Calculated properties

Task: estimate the PBE result for SnZrSiGeO₈ (Pmmm, no. 47) (remark: doubtful: it includes the strain energy of another functional's geometry).
Answer: energy of mixing from Sn2SiGeO8 and Zr2SiGeO8 in the Pmmm structure 1.066 meV/atom

As measured, WS2 (P63/mmc) has a band gap of 1.35 eV (indirect).
Q: What does optB88-vdW give for 2H-tungsten disulphide?
A: The calculated widest gap near the Fermi level is 0.990 eV and the calculated gap between filled and empty levels is 0.990 eV.

Q: What does vdW-DF-cx give for a (010)-oriented Cu₂Ni surface (Immm, no. 71) (10.6 Å slab)?
A: The density of states within about 0.2 eV of the Fermi level is 0.770 states/eV per atom.

In the lab, SiO2 (amorphous) shows an ionisation energy of 9.4 eV.
Task: estimate the HSE06@PBE result for the (110) surface plane of orthorhombic tridymite (silicon dioxide) (C222₁, no. 20) (8.7 Å slab).
Answer: ionization energy 9.6 eV